DFT results

With r²SCAN+rVV10, we obtain for the rearranged bare (010) surface of β-Ga2O3 after fluorine replaces 2.9 oxygen atoms per square nanometer in a ratio of 2 F to one O (cell area 1.37 nm²) (remark: a rebuilt layer, which a real surface needn't reach; from a provisional projection) a bond-averaged F-Ga ICOHP for added F atoms with Ga coordination number 2 of -4.49 eV and a mean ICOBI per F–Ga bond, added F with 2 Ga neighbors of 0.38.